First-principles data

We ran rev-vdW-DF2//r²SCAN+rVV10 on the etch step (*NH)2(*O)SiF + HCl(g) → (*NH)(*O)SiClF···*NH2 (HCl adding across the Si-N back bond; NH in place of two of the site's O neighbours) on α-cristobalite SiO2(101) with 4.9 single silanols per nm² (1.63 nm² cell) (remark: not checked against measurements) and found that its binding energy of the reactant on the surface before reaction (negative if bound) is -0.35 eV and its product energy with respect to the separated reactants is 0.00 eV.

We ran rev-vdW-DF2//r²SCAN+rVV10 on the reaction Ge2H6(g) → GeH3* + GeH3* (dissociative adsorption; GeH3 goes to the Si rest atom and GeH3 to the Si adatom) at an adatom and the nearest rest atom (bare Si and bare Si) on clean Si(111)-2x2, adatom model (cell cross-section 1.54 nm² parallel to the surface) (remark: not checked against measurements) and found that its pre-reaction adsorption energy, negative when bound is -0.40 eV and its E_rxn (product vs. separated reactants) is -1.98 eV.